r2SCAN+U predicts that V<sub>2</sub>Co<sub>2</sub>MgO<sub>8</sub> in No. 6 has a spontaneous magnetization of 0.46 T.
r2SCAN meta-GGA gives Fe<sub>5</sub>CrTa<sub>6</sub> in No. 65 a spontaneous magnetization of 0.28 T and a Fermi-level spin polarization of 62 %.
r2SCAN meta-GGA gives cerium disilicide in No. 141 a spontaneous magnetization of 0.17 T and a Fermi-level spin polarization of 14 %.
r2SCAN meta-GGA predicts that Pd8Cu2Ag in C2/m has a spontaneous magnetization of 0.041 T and a Fermi-level spin polarization of -10 %.
r2SCAN meta-GGA predicts that RhNiCaGe<sub>2</sub> in No. 119 has a spontaneous magnetization of 0.049 T and a Fermi-level spin polarization of 0.0 %.
r2SCAN+rVV10 predicts that MnV2S6 in C2/m has a spontaneous magnetization of 0.36 T and a Fermi-level spin polarization of 86 %.
r2SCAN meta-GGA gives Ru<sub>4</sub>CoSc<sub>5</sub> in No. 123 a spontaneous magnetization of 0.031 T and a Fermi-level spin polarization of -2 %.
r2SCAN meta-GGA gives Co<sub>3</sub>Fe in No. 71 a spontaneous magnetization of 2.24 T and a Fermi-level spin polarization of -62 %.
r2SCAN meta-GGA gives Eu2BiNbO6 in C2/m a spontaneous magnetization of 1.12 T.
r2SCAN meta-GGA gives Cr2Ni5Rh in Immm a spontaneous magnetization of 0.44 T and a Fermi-level spin polarization of -17 %.
r2SCAN meta-GGA gives Fe<sub>9</sub>V<sub>2</sub>La in No. 166 a spontaneous magnetization of 1.10 T and a Fermi-level spin polarization of -59 %.
r2SCAN+U predicts that TiYF<sub>6</sub> in No. 71 has a spontaneous magnetization of 0.082 T.
r2SCAN meta-GGA predicts that Mn5Ga2Si in I4/mmm has a spontaneous magnetization of 0.76 T and a Fermi-level spin polarization of -21 %.
r2SCAN meta-GGA predicts that triclinic ReTc2Se4 in P1, no. 1 has a spontaneous magnetization of 0.078 T and a Fermi-level spin polarization of 30 %.
r2SCAN meta-GGA gives NbNi4Rh in F-43m a spontaneous magnetization of 0.29 T and a Fermi-level spin polarization of -22 %.
r2SCAN meta-GGA gives Al<sub>3</sub>Ni<sub>2</sub>Y<sub>2</sub> in No. 12 a spontaneous magnetization of 0.063 T and a Fermi-level spin polarization of 9 %.